Calculated properties

Compound & Case & Method & Remark & Result \\
\hline
gaseous GeMe3(acac) & name: (acetylacetonato)trimethylgermane & binary-encounter-Bethe (BEB) theory on G0W0 levels//ωB97X-D3(BJ) & not checked against measurements & total ionisation cross section σ$_{ion}$ for 10 eV electrons 0.275 Å²; total ionisation cross section σ$_{ion}$ for 12 eV electrons 1.23 Å²; total ionisation cross section σ$_{ion}$ for 15 eV electrons 3.81 Å²; total ionisation cross section σ$_{ion}$ for 20 eV electrons 10.4 Å²; total ionisation cross section σ$_{ion}$ for 30 eV electrons 19.9 Å²; total ionisation cross section σ$_{ion}$ for 50 eV electrons 27.7 Å² \\
gaseous Os(OH)4 & name: tetrahydroxoosmium & binary-encounter-Bethe (BEB) theory on G0W0 levels//ωB97X-D3(BJ) & not checked against measurements; a ground state's spin is unsure & total ionisation cross section σ$_{ion}$ for 10 eV electrons 0.110 Å²; total ionisation cross section σ$_{ion}$ for 12 eV electrons 0.577 Å²; total ionisation cross section σ$_{ion}$ for 15 eV electrons 1.97 Å²; total ionisation cross section σ$_{ion}$ for 20 eV electrons 4.81 Å²; total ionisation cross section σ$_{ion}$ for 30 eV electrons 8.98 Å²; total ionisation cross section σ$_{ion}$ for 50 eV electrons 12.8 Å² \\
gaseous As(OH)(OiPr)2 & name: hydroxydiisopropoxyarsine & binary-encounter-Bethe (BEB) theory on G0W0 levels//ωB97X-D3(BJ) & not checked against measurements & total ionisation cross section σ$_{ion}$ for 10 eV electrons 0.00709 Å²; total ionisation cross section σ$_{ion}$ for 12 eV electrons 0.505 Å²; total ionisation cross section σ$_{ion}$ for 15 eV electrons 2.70 Å²; total ionisation cross section σ$_{ion}$ for 20 eV electrons 8.30 Å²; total ionisation cross section σ$_{ion}$ for 30 eV electrons 16.8 Å²; total ionisation cross section σ$_{ion}$ for 50 eV electrons 24.2 Å² \\
gaseous AlMe2(NH2) & name: amidodimethylaluminium & binary-encounter-Bethe (BEB) theory on Hartree-Fock orbitals with an ωB97M-V threshold & not checked against measurements & total ionisation cross section σ$_{ion}$ for 10 eV electrons 0.0425 Å²; total ionisation cross section σ$_{ion}$ for 12 eV electrons 0.484 Å²; total ionisation cross section σ$_{ion}$ for 15 eV electrons 1.61 Å² \\
gaseous AsCl2 & name: arsenic dichloride & binary-encounter-Bethe (BEB) theory on G0W0 levels//ωB97X-D3(BJ) & not checked against measurements & total ionisation cross section σ$_{ion}$ for 10 eV electrons 0.125 Å²; total ionisation cross section σ$_{ion}$ for 12 eV electrons 0.423 Å²; total ionisation cross section σ$_{ion}$ for 15 eV electrons 1.96 Å²; total ionisation cross section σ$_{ion}$ for 20 eV electrons 4.69 Å²; total ionisation cross section σ$_{ion}$ for 30 eV electrons 8.16 Å²; total ionisation cross section σ$_{ion}$ for 50 eV electrons 10.6 Å² \\
gaseous SnI3 & name: tin triiodide & binary-encounter-Bethe (BEB) theory on G0W0 levels//ωB97X-D3(BJ) & not checked against measurements & total ionisation cross section σ$_{ion}$ for 10 eV electrons 0.309 Å²; total ionisation cross section σ$_{ion}$ for 12 eV electrons 2.83 Å²; total ionisation cross section σ$_{ion}$ for 15 eV electrons 7.25 Å²; total ionisation cross section σ$_{ion}$ for 20 eV electrons 12.7 Å²; total ionisation cross section σ$_{ion}$ for 30 eV electrons 18.6 Å²; total ionisation cross section σ$_{ion}$ for 50 eV electrons 21.2 Å² \\
gaseous Ge(NH2)4 & name: tetraaminogermane & binary-encounter-Bethe (BEB) theory on G0W0 levels//ωB97X-D3(BJ) & not checked against measurements & total ionisation cross section σ$_{ion}$ for 10 eV electrons 0.133 Å²; total ionisation cross section σ$_{ion}$ for 12 eV electrons 0.903 Å²; total ionisation cross section σ$_{ion}$ for 15 eV electrons 2.48 Å²; total ionisation cross section σ$_{ion}$ for 20 eV electrons 5.56 Å²; total ionisation cross section σ$_{ion}$ for 30 eV electrons 10.1 Å²; total ionisation cross section σ$_{ion}$ for 50 eV electrons 13.9 Å² \\
gaseous Ti(CH2tBu)Cl3 & name: trichloro(neopentyl)titanium & binary-encounter-Bethe (BEB) theory on Hartree-Fock orbitals with an ωB97M-V threshold & not checked against measurements & total ionisation cross section σ$_{ion}$ for 10 eV electrons 0.0103 Å²; total ionisation cross section σ$_{ion}$ for 12 eV electrons 0.227 Å²; total ionisation cross section σ$_{ion}$ for 15 eV electrons 2.00 Å²; total ionisation cross section σ$_{ion}$ for 20 eV electrons 7.72 Å²; total ionisation cross section σ$_{ion}$ for 30 eV electrons 15.9 Å²; total ionisation cross section σ$_{ion}$ for 50 eV electrons 22.9 Å² \\
gaseous NiF(acac) & name: (acetylacetonato)fluoronickel & binary-encounter-Bethe (BEB) theory on G0W0 levels//ωB97X-D3(BJ) & not checked against measurements & total ionisation cross section σ$_{ion}$ for 10 eV electrons 0.0688 Å²; total ionisation cross section σ$_{ion}$ for 12 eV electrons 0.461 Å²; total ionisation cross section σ$_{ion}$ for 15 eV electrons 1.71 Å²; total ionisation cross section σ$_{ion}$ for 20 eV electrons 5.22 Å²; total ionisation cross section σ$_{ion}$ for 30 eV electrons 10.9 Å²; total ionisation cross section σ$_{ion}$ for 50 eV electrons 16.6 Å² \\
gaseous AlH3(py) & name: trihydrido(pyridine)aluminium & binary-encounter-Bethe (BEB) theory on G0W0 levels//ωB97X-D3(BJ) & not checked against measurements & total ionisation cross section σ$_{ion}$ for 10 eV electrons 0.0499 Å²; total ionisation cross section σ$_{ion}$ for 12 eV electrons 1.08 Å²; total ionisation cross section σ$_{ion}$ for 15 eV electrons 3.23 Å²; total ionisation cross section σ$_{ion}$ for 20 eV electrons 7.06 Å²; total ionisation cross section σ$_{ion}$ for 30 eV electrons 12.4 Å²; total ionisation cross section σ$_{ion}$ for 50 eV electrons 16.5 Å² \\
gaseous Ge(OH)(dmap) & name: (1-dimethylamino-2-propoxo)(hydroxo)germanium & binary-encounter-Bethe (BEB) theory on G0W0 levels//ωB97X-D3(BJ) & not checked against measurements & total ionisation cross section σ$_{ion}$ for 10 eV electrons 0.358 Å²; total ionisation cross section σ$_{ion}$ for 12 eV electrons 1.28 Å²; total ionisation cross section σ$_{ion}$ for 15 eV electrons 3.51 Å²; total ionisation cross section σ$_{ion}$ for 20 eV electrons 8.61 Å²; total ionisation cross section σ$_{ion}$ for 30 eV electrons 16.2 Å²; total ionisation cross section σ$_{ion}$ for 50 eV electrons 22.6 Å² \\
gaseous Ga(OAc)2 & name: bis(acetato)gallium & binary-encounter-Bethe (BEB) theory on G0W0 levels//ωB97X-D3(BJ) & not checked against measurements & total ionisation cross section σ$_{ion}$ for 10 eV electrons 0.167 Å²; total ionisation cross section σ$_{ion}$ for 12 eV electrons 0.494 Å²; total ionisation cross section σ$_{ion}$ for 15 eV electrons 1.80 Å²; total ionisation cross section σ$_{ion}$ for 20 eV electrons 5.31 Å²; total ionisation cross section σ$_{ion}$ for 30 eV electrons 11.0 Å²; total ionisation cross section σ$_{ion}$ for 50 eV electrons 16.5 Å² \\
gaseous SiBr2I2 & name: dibromodiiodosilane & binary-encounter-Bethe (BEB) theory on G0W0 levels//ωB97X-D3(BJ) & not checked against measurements & total ionisation cross section σ$_{ion}$ for 10 eV electrons 0.0204 Å²; total ionisation cross section σ$_{ion}$ for 12 eV electrons 1.67 Å²; total ionisation cross section σ$_{ion}$ for 15 eV electrons 5.73 Å²; total ionisation cross section σ$_{ion}$ for 20 eV electrons 11.5 Å²; total ionisation cross section σ$_{ion}$ for 30 eV electrons 18.2 Å²; total ionisation cross section σ$_{ion}$ for 50 eV electrons 22.1 Å² \\
gaseous Mg(NHMe)2 & name: bis(methylamido)magnesium & binary-encounter-Bethe (BEB) theory on G0W0 levels//ωB97X-D3(BJ) & not checked against measurements & total ionisation cross section σ$_{ion}$ for 10 eV electrons 0.703 Å²; total ionisation cross section σ$_{ion}$ for 12 eV electrons 1.56 Å²; total ionisation cross section σ$_{ion}$ for 15 eV electrons 3.27 Å²; total ionisation cross section σ$_{ion}$ for 20 eV electrons 6.65 Å²; total ionisation cross section σ$_{ion}$ for 30 eV electrons 11.2 Å²; total ionisation cross section σ$_{ion}$ for 50 eV electrons 14.6 Å² \\
gaseous WH3 & name: tungsten trihydride & binary-encounter-Bethe (BEB) theory on G0W0 levels//ωB97X-D3(BJ) & not checked against measurements & total ionisation cross section σ$_{ion}$ for 10 eV electrons 0.309 Å²; total ionisation cross section σ$_{ion}$ for 12 eV electrons 0.932 Å²; total ionisation cross section σ$_{ion}$ for 15 eV electrons 2.48 Å²; total ionisation cross section σ$_{ion}$ for 20 eV electrons 4.55 Å²; total ionisation cross section σ$_{ion}$ for 30 eV electrons 6.74 Å²; total ionisation cross section σ$_{ion}$ for 50 eV electrons 7.91 Å² \\
gaseous BCl(NEt2) & name: chloro(diethylamido)boron & binary-encounter-Bethe (BEB) theory on G0W0 levels//ωB97X-D3(BJ) & not checked against measurements & total ionisation cross section σ$_{ion}$ for 10 eV electrons 0.275 Å²; total ionisation cross section σ$_{ion}$ for 12 eV electrons 0.763 Å²; total ionisation cross section σ$_{ion}$ for 15 eV electrons 2.55 Å²; total ionisation cross section σ$_{ion}$ for 20 eV electrons 6.87 Å²; total ionisation cross section σ$_{ion}$ for 30 eV electrons 13.2 Å²; total ionisation cross section σ$_{ion}$ for 50 eV electrons 18.2 Å² \\
gaseous SnFI & name: fluoroiodotin & binary-encounter-Bethe (BEB) theory on G0W0 levels//ωB97X-D3(BJ) & not checked against measurements & total ionisation cross section σ$_{ion}$ for 10 eV electrons 0.0509 Å²; total ionisation cross section σ$_{ion}$ for 12 eV electrons 1.19 Å²; total ionisation cross section σ$_{ion}$ for 15 eV electrons 2.95 Å²; total ionisation cross section σ$_{ion}$ for 20 eV electrons 5.51 Å²; total ionisation cross section σ$_{ion}$ for 30 eV electrons 8.54 Å²; total ionisation cross section σ$_{ion}$ for 50 eV electrons 10.4 Å² \\
gaseous FeCl2(CO) & name: carbonyldichloroiron & binary-encounter-Bethe (BEB) theory on G0W0 levels//ωB97X-D3(BJ) & not checked against measurements & total ionisation cross section σ$_{ion}$ for 10 eV electrons 0.00282 Å²; total ionisation cross section σ$_{ion}$ for 12 eV electrons 0.266 Å²; total ionisation cross section σ$_{ion}$ for 15 eV electrons 1.86 Å²; total ionisation cross section σ$_{ion}$ for 20 eV electrons 4.50 Å²; total ionisation cross section σ$_{ion}$ for 30 eV electrons 8.45 Å²; total ionisation cross section σ$_{ion}$ for 50 eV electrons 11.9 Å² \\
gaseous MoFCl4 & name: tetrachlorofluoromolybdenum & binary-encounter-Bethe (BEB) theory on G0W0 levels//ωB97X-D3(BJ) & not checked against measurements & total ionisation cross section σ$_{ion}$ for 10 eV electrons 0.0100 Å²; total ionisation cross section σ$_{ion}$ for 12 eV electrons 0.266 Å²; total ionisation cross section σ$_{ion}$ for 15 eV electrons 2.38 Å²; total ionisation cross section σ$_{ion}$ for 20 eV electrons 6.94 Å²; total ionisation cross section σ$_{ion}$ for 30 eV electrons 13.1 Å²; total ionisation cross section σ$_{ion}$ for 50 eV electrons 18.0 Å² \\